Computed values

[r²SCAN+rVV10] a-InGaZnO4 surface at a coverage of 6.9 OH/nm², band of the Ga-O stretch of O bonded to Ga and Si (mixed with the antisymmetric Si-Cl stretch of Cl bonded to Si; one mode per cell) at the reacting site before the step O-H* + O-Si(SiCl3)Cl2* → (O)2Si(SiCl3)Cl* + HCl (earlier: Si2Cl6 binds at O-H and loses Cl as HCl; SiCl3 = trichlorosilyl), lateral cell size 1.2 nm² (remark: such values missed their lab check in r2SCAN+rVV10; one small patch, and a learned potential made the glass): band position (harmonic approximation) = 577 cm-1, harmonic wavenumber after deuteration (H → D) = 575 cm-1
[PBEsol on HSE06 geometries] baddeleyite-type HfO2, Nb_Hf-C_O complex, charge -2, spin 1/2, on the O site with 4 Hf at a mean 2.20 Å, about C1 symmetry, nucleus: Nb with 1 C at 1.99 Å and 6 O at 2.10 to 2.36 Å, part of the defect and with the most spin (remark: transition-metal guests' couplings missed their lab check; the orbital term is left out, and may be large): dipolar ⁹³Nb hyperfine coupling T (A∥ = A_iso + 2T) = -77.6 MHz
[optB88-vdW on rev-vdW-DF2 geometries] bare tetragonal SrTiO3(001), TiO2-ended, ordered monolayer of the amine C18H39N (R-NH2 → RNH2*, R = octadecyl) (remark: this kind of calculation missed its lab check): more stable of the coverages 3.3 and 4.95 by energy per molecule = 3.30 molecules/nm²
[r²SCAN] Hf1 O4 Zr1 [No. 7], Au_Hf center, net spin moment: 0 μB for charge -3, 1 μB for charge -4 (remark: it has rearranged away from the named sites; one charge is never the lowest (negative U); from an extrapolated curve; such values missed their lab check): lattice relaxation energy in charge state -4, starting from the relaxed structure of charge state -3 = 1.65 eV, Huang–Rhys factor in charge state -4, starting from the geometry of charge state -3 = 86
[PBEsol on HSE06 geometries] w-AlN, Y_Al-Ca_Al complex, charge +1, spin 1, about Cs symmetry, nucleus: Al with 4 N at 1.85 to 1.90 Å, 1.9 Å from the atom with the most spin, mean of 2 alike: aluminum-27 nuclear quadrupole coupling eQV_zz/h = 5.16 MHz, spin density integrated over the atom's Voronoi cell = -0.002 electrons
[r²SCAN] cubic Be1 Te1 [No. 216], (111) intrinsic stacking fault: fault energy per unit area = 27.6 mJ/m², unrelaxed fault energy = 29.6 mJ/m²
[PBEsol with a finer k-mesh on r²SCAN+rVV10 geometries] (001)-oriented polar orthorhombic HfO2 (space group Pca2_1) between short-circuited (110)-oriented molybdenum electrodes, 8 cation planes thick, bcc Mo strained to fit the film, abrupt single-domain model, polarization counted from cubic fluorite, with 1/2 O removed for each outermost cation at its top interface, polarized away from the top interface (remark: not checked against measurements; includes any change in the interface's reconstruction): formation energy of the O-deficient interface from the stoichiometric one, referenced to O2 at 0 K without correction = 4.28 eV per O removed
[ωB97M-V/SMD//B3LYP-D4] third transition state in the aqueous cleavage of the Si-O bond of Si(OSi(OH)3)F2-OSi(OH)3 (a cluster model of SiO2) by water (helped by H3PO4), 3 further explicit waters, etchant at 1 mol/L, associative path; at this point: H transfer: Si–O(leaving group) Wiberg bond index = 0.44, IAO-derived charge of the silicon center = 1.98 e, leaving O atom charge (IAO) = -0.93 e
[r²SCAN+rVV10 on rev-vdW-DF2 geometries] clean Al(111) single-crystal surface, ordered monolayer of the phosphonic acid C6H6F9O3P (R-PO(OH)2 → RPO3H* + ½ H2, R = 1H,1H,2H,2H-perfluorohexyl) (remark: not checked against measurements; a thicker slab binds a little more weakly; a small difference, which magnifies errors): energy change per molecule added on taking the packing density from 2.42 to 2.90 per nm² (negative if energy is released) = -2.7 eV, energy change per molecule added on taking the packing density from 2.90 to 3.63 per nm² (negative if energy is released) = -3.8 eV
[ωB97M-V/SMD//B3LYP-D4] cleavage of the Si-O bond in Si(C6H5)(OH)2-OSiH3 by aqueous HF2⁻, a cluster model for low-k dielectrics and silane monolayers, 3 additional explicit H₂O, etchant at 1 mol L⁻¹, associative reaction path (remark: this method missed its lab check): G_rel of the reactant complex (RC) at 25 °C, with the infinitely separated reactants set to zero = 10.2 kJ mol⁻¹, ΔG‡(TS1) vs. separated reactants (Si–F formation, 25 °C) = 44.3 kJ mol⁻¹, ΔG of the first intermediate (adduct) vs. separated reactants at 25 °C = 31.2 kJ mol⁻¹, Gibbs free energy change from the separated reactants to the second intermediate, an adduct, at 25 °C = 33.5 kJ mol⁻¹, ΔG(separated reactants → Si-O cleavage TS3) at 25 °C = 38.1 kJ mol⁻¹, ΔGPC relative to isolated reactants (T = 25 °C) = 1.7 kJ mol⁻¹
[r²SCAN-D4/SMD//B3LYP-D4] Si(NH2)2(OH)-NHSiH3 + H3PO4 reaction in water (Si–N bond breaking, silicon nitride cluster model), 4 additional explicit H₂O, etchant at 1 mol L⁻¹, associative reaction path (remark: this method missed its lab check; the change with temperature is unreliable; probably overstates the barrier, as another protonated group would leave first; ωB97M-V's Si-N barriers are far below those from measured etch rates): log10 of the per-bond transition state theory rate in s⁻¹ at 80 °C in 1 M etchant = 8.1, log10 of the per-bond transition state theory rate in s⁻¹ at 160 °C in 1 M etchant = 9.1
[LAK on r²SCAN geometries] non-crystalline Ga-Zn oxide of metal composition Ga:Zn = 5:1, O atom (neighbours Ga at 1.82 Å (which has 4 O), Zn at 1.95 Å (4 O), Ga at 2.01 Å (4 O); 2.88 Å from the defect) at an O vacancy (charge 0; the missing O was bonded to 3 Ga; nearest metals Ga at 1.5 Å, Ga at 1.5 Å, Ga at 2.0 Å, Ga at 3.2 Å and Zn at 3.3 Å) (remark: such values missed their lab check; a learned potential made the glass): ¹⁷O quadrupole coupling constant (C_Q) = 4.52 MHz, asymmetry parameter η of the electric field gradient tensor = 0.48
[rev-vdW-DF2] WF6* → WF5* + F* step on Si-terminated t-WSi2(112) at a CH3 precoverage of 4.8 nm⁻², simulation cell of 1.24 nm² in the surface plane (remark: this method missed its lab check on clean surfaces' barriers; the layer rearranges into a higher form than its reference, and a lower one may exist; DFT didn't follow the whole path; it binds differently on the clean surface; the clean surface's value is doubtful): difference in gas-referenced transition-state energy between the covered and clean surfaces (covered − clean) = 2.16 eV
[r²SCAN] non-crystalline In-Zn oxide of metal composition In:Zn = 1:2, O atom (of a hydroxyl; neighbours In at 2.22 Å (which has 6 O), In at 2.26 Å (6 O), Zn at 2.29 Å (5 O); H at 0.973 Å; 0.97 Å from the defect) at interstitial H (charge +1; as a hydroxyl; nearest metals Zn at 2.3 Å, Zn at 2.5 Å, In at 2.7 Å, In at 2.7 Å and In at 2.7 Å) (remark: not checked against measurements; a learned potential made the glass; without the cell's charged background, about 0.2 eV higher per unit of positive charge; with the core hole its sign may differ): initial-state contribution to the O 1s binding energy shift from the average over O atoms in the defect-free film = 0.67 eV, change in the atom's initial-state O 1s binding energy on introducing the defect = 1.14 eV
[HSE06 on r²SCAN geometries] amorphous indium gallium zinc oxide with an atomic ratio of In:Ga:Zn = 5:1:3, O atom (bonded to 2 In and 2 Zn; 3.15 Å from the defect) at an O vacancy holding one H (charge +1; as H on metal; the missing O was bonded to 4 In; nearest metals In at 2.0 Å, In at 2.0 Å, In at 2.3 Å, In at 3.6 Å and In at 3.6 Å) (remark: such values missed their lab check; a learned potential made the glass): ¹⁷O quadrupole coupling constant (C_Q) = -1.87 MHz
[TASK] Ge monovacancy in the vicinity of the Si0.75Ge0.25(110)/SiO2 interface with Si0.75Ge0.25 epitaxially strained to Si, in Si0.75Ge0.25, 2.8 Å from interface 1, bonded to 4 Si atoms (remark: one site in one model; a metastable level in HSE06; a nearby site is lower; a lower state of another sort isn't counted; the same calculation in HSE06 missed its lab check): thermodynamic charge-state transition energy (-1/-2) from the valence band top of Si0.75Ge0.25 = 0.76 eV
[RPBE] N diffusion along the Σ9 (114)[1-10] symmetric tilt grain boundary in bcc W (remark: the same calculation in r2SCAN missed its lab check): energy difference between substitutional N and the most stable state of N there = 1.18 eV, energy difference between interstitial N and the most stable state of N there = 0.00 eV
[rev-vdW-DF2] one Ga atom adsorbed on Si(111) with each topmost Si atom capped by a single F (remark: the same calculation in r2SCAN+rVV10 missed its lab check on barriers; an idealized termination): lowest hopping diffusion barrier = 0.095 eV
[RPBE ΔSCF on r²SCAN+rVV10 geometries] uncovered (110) face of tantalum, O atom (in OH; bonded to H, and to 3 Ta of the surface; one of 2 alike) of reacted H2O2 (split into 2 × OH (on Ta)), coverage 0.81 × 10¹⁴ cm⁻² (remark: not checked against measurements; other products may be lower): O 1s core-level shift relative to O bonded to H and O in gas-phase H2O2 (adsorbate-free surface's work function added) = -3.42 eV
[r²SCAN ΔSCF] amorphous indium gallium zinc oxide with an atomic ratio of In:Ga:Zn = 1:3:6, Ga atom (neighbours O at 1.82, 1.85, 1.85 and 1.95 Å; nearest metal In at 3.05 Å), pristine structure from quench run 8 (remark: not checked against measurements; a learned potential made the glass): XPS chemical shift ΔEb of the Ga 2p level relative to its mean in the defect-free film = 0.18 eV
[r²SCAN with a full core hole] amorphous indium gallium zinc oxide with an atomic ratio of In:Ga:Zn = 1:2:1, O atom (neighbours Ga at 1.87 Å (which has 4 O), Zn at 1.92 Å (4 O), Zn at 1.97 Å (4 O), Zn at 2.06 Å (4 O)), non-defective cell, melt-quench realization 7, spectrum broadened by 1 eV, photon energies calibrated using the experimental ZnO peak (remark: not checked against measurements; a learned potential made the glass): cross-section at the top of the only O K-edge NEXAFS peak = 1.34 Mb
[HISS] V_As near the interface of coherently strained Al0.25Ga0.75As on GaAs(001), in GaAs, 3.5 Å from interface 1, bonded to 4 Ga atoms (remark: one site in one model; the defect moves or rebonds away from this site; not converged with the cell's size; the same calculation in HSE06 missed its lab check): thermodynamic charge-state transition energy (-1/-3) from the valence band top of GaAs = 1.04 eV
[HSE06 on r²SCAN+rVV10 geometries] B1-phase Al0.75Sc0.25N with Zn occupying 8.33% and Zr occupying 8.33% of cation sites, 0 GPa, Al28Sc12Zr4Zn4N48 quasirandom supercell, single configuration (remark: the same calculation in r2SCAN+rVV10 missed its lab check): energy relative to the wurtzite phase = 120.6 meV per formula unit
[detailed balance with unit sticking on rev-vdW-DF2] CH3NC(CH3)NCH2 on Cu(111) (remark: this method missed its lab check on binding energies): log10 of the desorption rate constant in s⁻¹ at 200 °C = 2.7, log10 of the desorption rate constant in s⁻¹ at 300 °C = 5.4, log10 of the desorption rate constant in s⁻¹ at 400 °C = 7.3